DFT results

According to N12, IrSCl [P3m1] has a calculated electronic band gap of 1.58 eV. According to LAK, TaW2Mo [F-43m] has a calculated electronic band gap of 0.00 eV. At the HSE06 level, La2PdCuGe2 [P-6m2] shows a calculated electronic band gap of 0.00 eV. At the DD-RSH-CAM level, Rb2Mg2H4ClF [I4/mmm, tetragonal] shows a calculated electronic band gap of 4.58 eV.